First-principles data

r2SCAN meta-GGA run on TlRu(SO₄)₂ (space group R3̄, rhombohedral) finished: ΘCW = -2.9 K